DFT results

crystal; case; functional; remark; shortest W–W bond length [Å]; longest W–W bond length [Å]; W–O bond length to the adsorbate [Å]; W–C bond length to the adsorbate [Å]
bare W(110) surface; "surface W atom (bonded to 10 W, and to O and C of the adsorbate; level with the adsorbate-free surface's top heavy atom; one of 3 alike) beside intact adsorbed tricarbonyl(2,3-dimethylbutadiene)ruthenium, coverage = 0.88/nm2"; r2SCAN+rVV10; at best metastable, as a reacted form is lower; 2.68; 3.22; 2.15; 2.21